r²SCAN ΔSCF on r²SCAN+rVV10 geometries predicts that a surface Si atom (bonded to Si and Ge, and to 2 O of the adsorbate; 2.5 Å below the adsorbate-free surface's top heavy atom) beside reacted O3 (split into 3 × O (on Si)) on Si0.5Ge0.5(100) with OH and H coadsorbed at the Si and Ge sites, respectively, of every dimer, on alternate sides of the row (coverage 0.82 per nm²) (remark: one random arrangement of the alloy; other products may be lower) has a binding energy Eb of the silicon 2p3/2 level with respect to the vacuum level of the surface without adsorbates (calibrated to one measured line) of 104.96 eV, a Si 2p3/2 chemical shift referenced to the substrate's own Si 2p3/2 line of 1.33 eV, a Si 2p3/2 core-level shift excluding final-state screening, relative to the same line of the substrate of 0.53 eV and a final-state (screening) contribution to the Si 2p3/2 binding energy shift from the substrate line of 0.80 eV.

PBEsol predicts that Mg solute atom at a CSL interface of Cu(111) and Ru(0001) (one solute atom per 0.72 nm², matched at 13:12 surface cells, rotated by 16.1°, Ru strained by -2.7% and -2.7%) (remark: the same calculation in r2SCAN missed its lab check; an idealized interface, with no sites tried inside the Ru; the conductor would break within itself first) has a free-surface minus interface segregation energy per solute atom (Rice-Wang, negative = embrittling), with the solute on the Cu fracture surface of -0.45 eV.

r²SCAN+rVV10 predicts that tetragonal (P42/nmc) HfO2 with Gd on 12.5% of the cation sites and Ta on 12.5% of the cation sites (stress-free, one quasi-random Hf24Gd4Ta4O64 cell) (remark: this method missed its lab check; the tetragonal cell is distorted, and is tetragonal only on average) has a ⟨ε^S⟩, static relative permittivity of 38.9, an ε_min^S (static, smallest principal value) of 25.1, a middle principal static relative permittivity at fixed strain of 43.6 and a largest eigenvalue of the static dielectric tensor at fixed strain of 48.0.

ωB97X-D3(BJ) predicts that gaseous ZrClBr⁺ (doublet, cation of: bromochlorozirconium) has a Hirshfeld partial charge on zirconium of 1.02 e, a Hirshfeld partial charge on chlorine of -0.04 e, a Hirshfeld partial charge on bromine of 0.02 e, an integrated spin density on the Zr atom (Hirshfeld partitioning) of 0.98, an integrated spin density on the Cl atom (Hirshfeld partitioning) of 0.01 and an integrated spin density on the Br atom (Hirshfeld partitioning) of 0.01.

r2SCAN predicts that the As–N complex (As_Si–N_C) in 4H-silicon carbide (4H polytype, charge 0, on the Si site with 4 C at 1.88 to 1.89 Å and the C site with 4 Si at 1.88 to 1.90 Å, atom: As with 3 C at 1.96 to 1.98 Å, part of the defect) has a ground-state partial charge on arsenic from Bader analysis of 0.81 e.

LDA predicts that HfO2 (polar orthorhombic Pca2₁) doped with Zn on 9.38% of the cation sublattice and charge-balanced by vacancies on 4.69% of O sites (stress-free, one quasi-random Hf29Zn3O61 cell, single domain, axis 1 the long one and 3 along the polarization as counted from fluorite) (remark: not checked against measurements) has a C44 of 68 GPa, a C55 of 70 GPa and a C66 of 97 GPa.

DD-r²SCAN predicts that substitutional Au on the Si site in β-silicon nitride (in its lowest form at each charge) (remark: not checked against measurements) has a charge-state -3 relaxation volume, Fermi level pinned to the valence band edge of 14.5 Å³, a V_rel (q = -3, EF = CBM) of 7.7 Å³, a linear strain dependence of the formation energy under in-plane biaxial tension on (001), defect charge -3, Fermi level pinned at the valence band edge of -346 meV/%, a lowest slope of formation energy vs. tensile strain among defect orientations, uniaxial stress along [100], charge -3, Fermi level at the valence band maximum of -195 meV/% and a strain coefficient of the formation energy (tension positive) for uniaxial loading along [100] with free lateral relaxation, most positive over orientations, charge -3, Fermi level at EV of 22 meV/%.

r²SCAN on r²SCAN+rVV10 geometries gives an unsupported ultrathin film of alpha-phase Ga2O3 (corundum, R-3c) consisting of 6 cation layers parallel to (11-20) (indexed on a 5.0 × 5.0 × 13.4 Å cell, with 4 H2O taken up on each face per 39 Å² cell) (remark: not checked against measurements; some molecules are loosely bound and turn easily; sensitive to the arrangement of H) a size of the vacuum-level shift from one face to the other of 0.03 eV.

ωB97M-V//ωB97X-D3(BJ) gives the gas-phase dissociative ionization e⁻ + AlMe(NCO) → AlMe⁺ + NCO + 2 e⁻ (remark: not checked against measurements) a minimum energy thermochemically required for the reaction at 0 K of 11.35 eV.

r2SCAN gives an O atom (bonded to 3 In and 1 Ga; 3.02 Å from the defect) at an O vacancy (charge 0; the missing O was bonded to 1 In, 2 Ga and 1 Zn; nearest metals In at 1.4 Å, Ga at 1.8 Å, Zn at 2.5 Å, Ga at 2.5 Å and Ga at 3.5 Å) in amorphous In-Ga-Zn-O (In:Ga:Zn = 1:2:1) (remark: not checked against measurements; a learned potential made the glass; with the core hole its sign may differ) an initial-state oxygen 1s core-electron binding energy minus its mean value in the film without defects of 0.13 eV and a ΔEB(O 1s, initial state) with respect to the same site in the defect-free cell of -0.04 eV.

harmonic transition-state theory on r²SCAN+rVV10//rev-vdW-DF2 predicts that the IrCl dissociation step (IrCl(a) → Ir(a) + Cl(a)) on Ir(111) with an existing silicon adlayer of 16.5 atoms/nm² (1.03 nm² cell) (remark: the same calculation in rev-vdW-DF2 missed its lab check on clean surfaces' barriers; the surface itself rearranges; the layer rearranges into a lower form than its reference; an adsorbed state may be short-lived; the layer has a lower arrangement that the search missed; the saddle has no imaginary mode on a rigid slab; counts from the reactant's rearranged layer; the top may be too high, as its layer is in a higher form than the reactant's; the layer is metastable) has a log10 of the rate constant of the forward reaction in s⁻¹ at 200 °C of 5.2, a log10 of the rate constant of the forward reaction in s⁻¹ at 300 °C of 6.5 and a log10 of the rate constant of the forward reaction in s⁻¹ at 400 °C of 7.4.

r2SCAN predicts that a Zn atom (neighbours O at 1.92, 1.94 and 2.21 Å; H at 1.65 Å; nearest metal Zn at 2.93 Å; 1.65 Å from the defect) at an O vacancy holding one H (charge 0; as H on metal; the missing O was bonded to 1 In, 1 Ga and 1 Zn; nearest metals Zn at 1.9 Å, In at 2.2 Å, Ga at 2.9 Å, Zn at 3.3 Å and Zn at 3.7 Å) in amorphous In-Ga-Zn-O (In:Ga:Zn = 1:3:2) (remark: a learned potential made the glass; this form is never the stable one in HSE06) has a s-like net spin within the atom's PAW radius of 0.015 electrons, a p-orbital spin population in the atom's PAW sphere of 0.016 electrons and a l = 2 spin population in the atom's PAW augmentation sphere of 0.005 electrons.

r2SCAN gives a freestanding 1.13-nm-thick (110)-oriented thin film of CoSi2 (cobalt disilicide) (Fm-3m, cubic) (6 atomic layers, with 5 O atoms/nm² adsorbed in an ordered layer on the top face, 300 K, current along [001]) (remark: not checked against measurements) a width-normalised ballistic conductance for a chemical potential shift of -0.2 eV of 7.56 G₀/nm, a width-normalised ballistic conductance for a chemical potential shift of -0.1 eV of 6.80 G₀/nm, a width-normalised ballistic conductance for a chemical potential shift of +0.1 eV of 6.73 G₀/nm and a width-normalised ballistic conductance for a chemical potential shift of +0.2 eV of 6.40 G₀/nm.

HSE06 on r²SCAN geometries predicts that an O atom (bonded to 3 In; 2.57 Å from the defect) at interstitial H (charge -1; as H on metal; nearest metals Zn at 1.6 Å, Zn at 1.7 Å, In at 3.0 Å, Zn at 3.3 Å and In at 3.4 Å) in amorphous In-Zn-O with In:Zn = 2:1 (remark: such values missed their lab check; a learned potential made the glass; usually not the lowest form at this charge) has a ¹⁷O C_Q of 4.33 MHz.

r2SCAN predicts that heavily doped Si (Fd-3m) with Al substituting for 0.781% of the host atoms (3.9×10²⁰ cm⁻³) (periodic array of neutral dopants, at the undoped r2SCAN lattice) (remark: not checked against measurements) has a calculated lattice-strain component of ΔEg upon doping of 0.004 eV.

ωB97M-V//ωB97X-D3(BJ) gives the oxidative addition reaction Co(CO)3 + HI → CoHI(CO)3 in the gas phase (remark: this method missed its lab check on transition metals' reaction enthalpies; the path may end in a higher isomer of the product) a ΔH of reaction at 298 K of -104.6 kJ/mol, a Gibbs free energy change for the reaction at 100 °C and 1 bar of -53.4 kJ/mol, a Gibbs free energy change for the reaction at 200 °C and 1 bar of -39.1 kJ/mol, a Gibbs free energy change for the reaction at 300 °C and 1 bar of -25.0 kJ/mol and a Gibbs free energy change for the reaction at 400 °C and 1 bar of -10.8 kJ/mol.

B2GP-PLYP-D3(BJ)//ωB97X-D3(BJ) predicts that the gas-phase dissociation In(MeCp)Me2 → InMe2 + MeCp (remark: not checked against measurements) has a bond dissociation energy (BDE) at 0 K of 2.62 eV.

HSE06 predicts that substitutional Lu on the Hf site in monoclinic hafnium oxide (net spin 2 μB at charge +1 and 1 μB at charge 0) (remark: the same atoms are lower as another defect; the host also self-traps holes; from an extrapolated curve; such barriers missed their lab check, and real ones can be far lower) has a classical barrier for hole capture at charge state 0 (configuration-coordinate diagram) of 0.13 eV and a nonradiative hole capture barrier in the Marcus approximation, charge state 0 before capture of 0.13 eV.

r2SCAN predicts that an H-occupied O vacancy in amorphous Ga-Zn oxide with Ga:Zn = 1:5 (charge +1, with H bonded to Ga at 1.67 Å, Zn at 1.93 Å, Zn at 2.12 Å, and 2.81 Å from the nearest O) (remark: a learned potential made the glass; this method's wavenumbers just missed their lab check) has a largest harmonic wavenumber of the hydrogen vibrations of 1498 1/cm and a Bader charge of the hydrogen atom of -0.48 e.

transition-state theory on r²SCAN+rVV10 gives the reaction [CHO2]* + MoCl5 → Cl* + [CHO2]MoCl4* at a full inhibitor layer of HCOOH (bound by HCOOH → CHO2* + ½ H2; 7.4 per nm²), less one molecule per cell, on clean (110) facet of W (1.48 nm² cell, gas at 10 Pa) (remark: not checked against measurements; the product can fall back, so it assumes a further step that takes 1 s; with estimated vibrations) a log10 of the net rate per site in s⁻¹ at 250 °C, ignoring competing reactions of -3.4, a log10 of the net rate per site in s⁻¹ at 400 °C, ignoring competing reactions of -2.6 and a log10 of the net rate per site in s⁻¹ at 550 °C, ignoring competing reactions of -3.2.

ωB97M-V/SMD//B3LYP-D4 predicts that the aqueous cleavage of the Si-Si bond of SiH(OH)-SiH2 in the ring SiH(OH)(SiH2)4 (a cluster model of amorphous silicon) by water (3 further explicit waters, in pure water, direct path with no adduct) (remark: this method missed its lab check) has a G(reactant complex) − G(separated reactants) at 25 °C of 13.5 kJ/mol, a ΔG‡ relative to separated reactants at 25 °C (TS1: Si–O forming, Si–Si breaking, H transfer) of 85.5 kJ/mol, a Gibbs free energy of the intermediate (bond cleaved, new group on the central atom) relative to the separated reactants at 25 °C of 63.7 kJ/mol, a ΔG‡ of TS2 (2 H transfers) measured from the separated reactants at 25 °C of 68.9 kJ/mol and a relative Gibbs energy of the post-reaction complex (25 °C, separated reactants as zero) of -90.5 kJ/mol.

transition-state theory on ωB97M-V//PBE0-D3(BJ) gives the gas-phase reaction Ta(NtBu)H(NEt2)2 → Ta(NtBu)(NEt2) + HNEt2 (remark: not checked against measurements; the saddle lies below the separated products) a log10 of the high-pressure-limit unimolecular rate constant k∞ in s⁻¹ at 200 °C of -16.9, a log10 of the high-pressure-limit unimolecular rate constant k∞ in s⁻¹ at 300 °C of -10.4 and a log10 of the high-pressure-limit unimolecular rate constant k∞ in s⁻¹ at 400 °C of -6.3.

ωB97X-D3(BJ) predicts that the gas-phase abstraction Co(acac)2 + H → Co(CH3C(O)CHC(CH2)O)(acac) + H2 (acac: acetylacetonate) has a ΔSr(T = 298 K, P = 1 bar) of 19.8 J/(mol K) and a reaction zero-point energy change ΔE_ZPE of -8.4 kJ/mol.

r²SCAN+rVV10 gives Al(NMe2)3 adsorbed on α-quartz SiO2(0001) with 9.7 geminal silanols per nm² (coverage 0.70 per nm², intact) (remark: this method missed its lab check; counts from the monomer, though the vapour can be largely dimers; at best metastable, as a reacted form is lower in r2SCAN+rVV10) an adsorbate binding energy Eb (more negative = stronger binding) of -0.39 eV.

RPBE gives the jump of one solute Pt atom into a neighboring Ag vacancy in Ag (Fm-3m) (2.9 Å jump with fractional vector 0, 0.5, 0.5) (remark: not checked against measurements) a migration barrier of 0.95 eV.

DD-RSH-CAM predicts that substitutional Y on the Cu site in Cu2O (cuprous oxide) (Pn-3m, cubic) (remark: this charge state isn't settled) has a shortest Y–O separation, defect charge +2 of 2.14 Å, an yttrium displacement from the lattice site in the +2 charge state of 1.15 Å, a shortest Y–O separation, defect charge +1 of 2.13 Å and an yttrium displacement from the lattice site in the +1 charge state of 1.03 Å.

PBEsol predicts that a cluster of 6 Sn atoms on Ru(0001) precovered with 0.25 ML of O at hcp sites in a (2×2) pattern (lowest form found, unreacted with the surface) (remark: the same calculation in r2SCAN+rVV10 missed its lab check; a larger cell may hold a lower, longer shape; the program warned about an electronic state) has a mean adsorption energy per atom relative to free atoms (positive = exothermic) of 4.40 eV.

ωB97M-V/SMD//B3LYP-D4 predicts that the aqueous cleavage of the Sn-O bond of Sn(CH3)(OH)2-OSn(OH)2CH3 (a cluster model of a tin-oxo resist) by water (helped by NH3) (3 further explicit waters, etchant at 1 mol/L, hydrolysis) (remark: this method missed its lab check; rough, as its top isn't a saddle; the metal has fewer neighbors than in many solids, so may react far more easily than its film; the metal may hold too few waters; ωB97M-V's barriers on metals are below measured ones; forms with a further bridge, which can be much lower, were left out) has a gas-phase electronic term ΔE‡_gas of the Gibbs energy of activation at 25 °C of 36.6 kJ/mol, a continuum solvation contribution to ΔG‡ at 25 °C of -5.7 kJ/mol, a zero-point energy contribution to the Gibbs free energy of activation at 25 °C of -6.2 kJ/mol, a thermal enthalpy contribution to the Gibbs free energy of activation at 25 °C of 0.1 kJ/mol and an entropic contribution (−TΔS‡) to the Gibbs free energy of activation at 25 °C of 0.6 kJ/mol.

PBEsol (partly with r²SCAN force constants) + T-matrix and Boltzmann transport predicts that substitutional Te on the As site in cubic gallium arsenide (charge +1, no free-carrier scattering, 1e20 defects/cm³) (remark: the same calculation in r2SCAN missed its lab check on dopants that give free carriers; the defect's scattering is probably a little low) has a κ_lat at 300 K with the defect modeled as a pure force-constant perturbation of 31.6 W/m-K.

transition-state theory on r²SCAN+rVV10 gives the reaction [CH3O]* + Mo(NtBu)2(NMe2)2 → NMe2* + [CH3O]Mo(NtBu)2(NMe2) (Mo(NtBu)2(NMe2)2 = bis(tert-butylimido)bis(dimethylamido)molybdenum) at a full inhibitor layer of trimethoxy(propyl)silane (bound by Si(nPr)(OMe)3 → SiC5H13O2* + CH3O*; 1.7 per nm²), less one molecule per cell, on pristine (100) surface of TiN (1.78 nm² cell, gas at 10 Pa) (remark: not checked against measurements; from a constrained structure, not a true saddle; in the adsorbed product the ligand only bridges to the surface; the constraint may raise the top; the products lie above the transition state; the separated products may be too high; with estimated vibrations) a log10 of the net rate per site in s⁻¹ at 150 °C, ignoring competing reactions of -7.0, a log10 of the net rate per site in s⁻¹ at 250 °C, ignoring competing reactions of -7.1 and a log10 of the net rate per site in s⁻¹ at 350 °C, ignoring competing reactions of -7.1.

ωB97M-V/SMD//B3LYP-D4 gives aqueous acid attack by H3O⁺ on cluster-modeled SiO2 (Si(OH)3-OSi(OH)3) with hydrolytic Si-O bond rupture (2 further explicit waters, etchant at 1 mol/L, associative path) (remark: this method missed its lab check; in ωB97M-V/SMD it lies below a neighboring minimum, so is no barrier from that side; probably too high, as the hydronium must stay beside the bond) a G(TS1) − G(separated reactants) for Si–O bond formation with H transfer at 25 °C of 74.9 kJ/mol.

r²SCAN+rVV10 predicts that Hf0.5Zr0.5O2 (polar orthorhombic, Pca2_1) co-doped with Al on 6.25% and Ce on 3.12% of cation sites, with charge-compensating vacancies on 1.56% of the O sublattice (stress-free, one quasi-random Zr15Hf14Al2CeO63 cell, uniform polarization reversal with oxygen crossing the cation planes, through Pbcm) has a transition-state cell volume normalized per cation site of 32.38 Å³ and a calculated energy gap (at the transition state) of 1.91 eV.